Computed values

MACE-MPA-0 (machine-learned potential) gives Ru6GeSi2 in P-62m a shear modulus (Hill average) of 86.95 GPa, a Young's modulus (Hill average) of 234.0 GPa, an elastic constant C11 of 334.4 GPa, an elastic constant C12 of 212.5 GPa, an elastic constant C13 of 198.8 GPa and an elastic constant C33 of 389.9 GPa. r2SCAN+rVV10 predicts that tetragonal Fe6MnPt in #123 (+1% [110] uniaxial strain) has a density of states within about 0.2 eV of the Fermi level of 0.646 states/eV per atom, a spin polarisation near the Fermi level of -61.74 % and a largest spin moment on one atom of 3.368 μB. r²SCAN gives orthorhombic ReW in #65 a density of states within about 0.2 eV of the Fermi level of 0.751 states/eV per atom and a mean Fermi velocity of 7.432 10⁵ m/s. WC predicts that hexagonal CoCr6Cu in #187 (at the lattice parameters of V6CoCu) has a density of states within about 0.2 eV of the Fermi level of 1.352 states/eV per atom, a spin polarisation near the Fermi level of -12.42 % and a largest spin moment on one atom of 1.298 μB.